{"compound": "Mo₂Ta₂GeSi₇", "space_group": "P4mm, tetragonal", "method": "GGA-PBE", "calculated band gap [eV]": 0.0}